FrRb$_2$Br$_3$ (10$\bar{1}$0) (space group P$\bar{3}$m1, No. 164), 8.6 Å slab; r2SCAN; IP 5.10 eV
Mg$_3$Y$_3$PtGa$_2$ (space group P31m, No. 157); r2SCAN; near-Fermi-level density of states (DOS, window half-width ≈ 0.4 eV) 0.673 states/eV per atom
Na$_2$Sc$_2$TiSn$_3$O$_{12}$ (space group R3, No. 146); PBEsol (remark: doubtful); m$_h$* (harmonic average over directions) 4.589 m_0
BaZrN$_2$, (100) film, thickness ≈ 10 Å, Pb substituted for the outermost Ba; r2SCAN; calculated E$_g$ 1.68 eV
FeAlO$_4$ (space group I4$_1$md, No. 109), neutral aluminum vacancy (VAl), 36 atoms/cell; r2SCAN (remark: not the ground state); mean outward displacement of first-shell atoms from the defect site 0.073 Å; largest displacement of a host atom 0.125 Å
Sn$_5$Ge$_3$Si$_4$ (space group Pm, No. 6), neutral silicon-on-tin antisite defect (SiSn) (site 5 of 5), 24 atoms/cell; r2SCAN+rVV10; near-Fermi-level density of states (DOS, window half-width ≈ 0.4 eV) 0.070 states/eV per atom
InGaSeTe (space group P3m1, No. 156), sheet, layer count 3; HSE06+D3 (remark: doubtful); IP 5.79 eV
MgZnS2 (space group Pna21), O substituting for S (site 2 of 2), 1 in 16; HSE06 (remark: doubtful: it includes the strain energy of another functional's geometry); substitution energy E$_{sub}$ -1.16 eV
K$_2$NaMnCl$_6$ (space group I4/m, No. 87), neutral interstitial potassium ($\mathrm{K_{i}}$), relative to the pure elements, supercell of 30 atoms; r2SCAN; formation energy E$_f$ -2.08 eV
PtS (space group P42/m), Ca substituting for Pt (site 3 of 3), 6.25% Ca; r2SCANh; calculated width of the largest electronic gap close to E$_F$ 1.205 eV; calculated HOMO-LUMO gap 1.205 eV; vs expt.: undoped PtS (P42/mmc): optical gap 0.8 eV (298 K)
Y$_2$IrGe (010) (space group P2$_1$/m, No. 11), 8.2 Å slab; optB88-vdW (remark: doubtful: it includes the strain energy of another functional's geometry); surface formation energy 1.41 J/m^2
NiCuSn$_2$ (space group P$\bar{3}$m1, No. 164); HSE06 (remark: doubtful: it includes the strain energy of another functional's geometry); formation energy per atom -0.16 eV atom⁻¹
Mg19CdAu12 (space group P312); r2SCAN; a 7.957 Å; c-axis lattice parameter 11.23 Å
Y2FePt3Si4 (space group C222), Lu substituting for Y, 1 in 6; PBEsol; near-Fermi-level density of states (DOS, window half-width ≈ 0.4 eV) 0.446 states/eV per atom
rock-salt HfC (space group Fm-3m), Au substituting for Hf, 1 in 16; optPBE-vdW; near-Fermi-level density of states (DOS, window half-width ≈ 0.4 eV) 0.188 states/eV per atom
PtGeS (space group Pca21); HSE06; calculated E$_g$ (direct) 1.941 eV
MgZnTe$_2$ (110) (space group I$\bar{4}$2d, No. 122), 15.5 Å slab; PBEsol+D3(BJ) (remark: doubtful: it includes the strain energy of another functional's geometry); surface formation energy 0.61 J/m^2
TaTi$_5$ (space group P6/mmm, No. 191); EAM (force field); C$_{44}$ 14.84 GPa; highest phonon frequency at q = 0 for the cell used in the calculation 285.7 1/cm; alloy formation energy referenced to the P6/mmm phases of titanium and tantalum 46.52 meV atom⁻¹; Hill-averaged Poisson ratio 0.371; polycrystalline longitudinal elastic wave velocity v$_l$ 4.953 km s⁻¹; transverse acoustic velocity v$_T$ in polycrystalline form 2.241 km s⁻¹
CaNbRh$_2$, (110) film, ~9 Å thick, indexed on the ordered crystal's axes, outermost Ca replaced by Li; HISS; WF 3.97 eV
CoCuO3 (space group R-3), (11-20) surface, 9.7 Å film; HSE06 (remark: doubtful); calculated E$_g$ 0.77 eV
L21 MnCo$_2$Sn; PBEsol+DMFT; highest long-lived on-site d-electron moment in the paramagnetic (PM) phase 3.515 μB; largest instantaneous d-electron local moment 3.671 μB
As$_2$S$_5$ (space group C2/c, No. 15); HSE06+D3(BJ); calculated width of the largest electronic gap close to E$_F$ 2.211 eV; calculated HOMO-LUMO gap 2.211 eV; vs expt.: As2S5 (amorphous): optical gap 2.2 eV (optical absorption edge)
TiNbMoCo (100) (space group Imm2, No. 44), 9.6 Å slab; r2SCAN; WF 3.98 eV
VCoAs, (110) film, about 8 Å thick (on the ordered crystal's own axes); PBEsol; IP 4.82 eV